Simulation summary

WPt4 [I4/m], +2.4% biaxial strain in the (110) plane / rSCAN / computed band gap 0.00 eV
Hg2Zn2STe3 [Pmmm], on the lattice of Hg2Sn2STe3 / hybrid DFT (HSE06) / density of states within about 0.2 eV of the Fermi level 0.226 states/eV per atom
Ti7Te [Fm-3m, no. 225], pressurized to 9 GPa / BEEF-vdW / density of states within about 0.2 eV of the Fermi level 1.288 states/eV per atom
B2 ScSb / hybrid DFT (HSE06) (remark: doubtful) / mean Fermi velocity 3.109 10⁵ m/s
Fe3Ir [P4/mmm], +1.2% biaxial strain in the (001) plane / DFT (PBEsol) / volume 12.4 Å³ per atom
PbZn5S6 [P3m1] / DFT (PBEsol) / computed band gap 0.47 eV
C4H4TlI3N2 [P-1], at 2 GPa / rVV10 (remark: doubtful) / electron effective mass 0.98 electron masses
RuCr3V2 [R-3m, no. 166] / MACE-MPA-0 (machine-learned potential) / bulk modulus 189 GPa
Ir7V [P-6m2, no. 187] / SevenNet-l3i5 (machine-learned potential) / formation energy -0.28 eV per atom
InLu3N2 [P6_3/mmc, no. 194] / PET-OMat-S (machine-learned potential) (remark: without LO-TO splitting) / highest zone-center phonon 477 cm⁻¹
Sn4CuAu2 [C2/m, no. 12], pressurized to 1 GPa / DFT (r2SCAN) / volume 21.8 Å³ per atom
ReSnS4 [C2/m, no. 12] / DFT (PBEsol) (remark: doubtful: it includes the strain energy of another functional's geometry) / formation energy -0.31 eV per atom
Ba2TlKBr6 [R3, no. 146] / DFT (r2SCAN) / median energy of the optical transitions 8.226 eV
Mn3Se4 [Fd-3m], on the lattice of Ni3Se4 / DFT-LDA / magnetic moment 1.22 μB per atom
Ti3ZrC3 [Cmcm], on the lattice of Ti3VC3 / DFT (r2SCAN) / bulk modulus 291 GPa
Cu2AgI4 [P-42m, no. 111] / DFT (r2SCAN) / volume 32.5 Å³ per atom
Ga2Y6CN [P4/mmm, no. 123] / DFT (r2SCAN) / density of states within about 0.2 eV of the Fermi level 0.305 states/eV per atom
In5NiY [P4/mmm, no. 123] / PBEsol+DMFT / computed band gap 0.00 eV
Ni3Pd [I4/mmm, no. 139] / EAM (force field) (remark: without LO-TO splitting) / highest zone-center phonon 280 cm⁻¹
CsRbK2Pt2Te4 [C2], -1% biaxial strain in the (010) plane / hybrid DFT (HSE06) / computed band gap 1.68 eV
Na2H4InO4I [P4/nmm, no. 129] / SevenNet-l3i5+D3(BJ) (machine-learned potential) (remark: without LO-TO splitting) / highest zone-center phonon 3526 cm⁻¹
SnNi5P [P4/mmm, no. 123] / SevenNet-l3i5 (machine-learned potential) / bulk modulus 180 GPa
ordered Mg0.5Cd0.5Se [Amm2, no. 38] / DFT (r2SCAN) / computed smallest direct gap 1.908 eV
C9F5N [P-1, no. 2] / rVV10 / hole mass (harmonic mean over directions) 6.678 m_e / shear modulus (Hill average) 3.53 GPa / Young's modulus (Hill average) 9.55 GPa / Poisson's ratio (Hill average) 0.354
C5H5Cl3Zr [P2_1/m, no. 11], pressurized to 1.5 GPa / PET-MAD-S 1.6+D3(BJ) (machine-learned potential) (remark: doubtful: it relaxed to a cell whose proportions differ from the given one's by over 8%) / volume 13.4 Å³ per atom
BTe [Fmm2, no. 42], [010]–[100] shear strain: +3.38% / r²SCAN+rVV10 (remark: doubtful) / hole mass (harmonic mean over directions) 0.278 m_e
CCl3F3Si [C2/m, no. 12] / rVV10 / electron effective mass 1.98 electron masses
Ni2Au [P-3m1], on the lattice of Rh2Au / DFT (PBEsol) / longitudinal speed of sound in a polycrystal 3.297 km/s / transverse speed of sound in a polycrystal 1.658 km/s / elastic Debye temperature 226.1 K
HfZrS2Se2 [P1] / r²SCAN+rVV10 / energy relative to the Cm order 0.061 meV/atom
CsIBr6 [P-1, no. 2], initial structure: P1 / hybrid DFT (HSE06) (remark: doubtful: it relaxed to a cell whose proportions differ from the given one's by over 8%) / volume 44.4 Å³ per atom
SrLaVO4 [I4mm] / DFT (PBEsol) / magnetic moment 0.26 μB per atom
ε-SnAg3, [010]–[001] shear strain: +3% / hybrid DFT (HSE06) / computed band gap 0.00 eV; vs experiment: unstrained SnAg3 (Pmmn): band gap = 0 eV (a metal, no gap)